When monoclinic C5H8F4N2O (C2/c) (at 1 GPa) is calculated with HSE06+D3(BJ), the calculated Eg (direct) is 6.414 eV.
When cubic B6 Y1 (Pm-3m) (+2% biaxial strain in the (110) plane, other dimensions held) is calculated with r2SCAN, the D(E) averaged from about 0.2 eV below to about 0.2 eV above EF is 0.123 states/eV per atom, the strain energy per atom is 9.491 meV atom⁻¹ and the direction-averaged in-plane stress σip (positive for tension) is 7.679 GPa.
We ran r2SCAN+D3(BJ) on monoclinic C14H24Si2 (C2/m) (remark: doubtful: the cell isn't fully relaxed) and found that its calculated Eg (direct) is 4.931 eV.
When orthorhombic Cu3 Ga2 Ni3 (Pmmm) (+3% biaxial strain in the (010) plane) is calculated with r2SCAN, the volume is 12 Å^3/atom.
When hexagonal Bi1 Cs3 (P6_3/mmc) (on the lattice of Fr3Bi) is calculated with HSE06, the calculated band-gap energy is 0.2 eV. Experiment gives unstrained Bi1 Cs3 (phase not stated) a band gap of 0.5 eV.
We ran LDA on wurtzstannite Cu2HgGeS4 (at 12 GPa) and found that its calculated band-gap energy is 0.7 eV. Experimentally, Cu2HgGeS4 (high-temperature orthorhombic, Pmn21) at ambient pressure has a band gap of 1.6 eV.
We ran WC on monoclinic Ag2 Hf1 S2 Se1 (C2/m) (+2% uniaxial strain along [010]) and found that its calculated band-gap energy is 1.1 eV.
When orthorhombic As1 S4 Sc6 (Cmcm) is calculated with HSE06 (remark: doubtful: it includes the strain energy of another functional's geometry), the formation energy per atom is -1.8 eV atom⁻¹.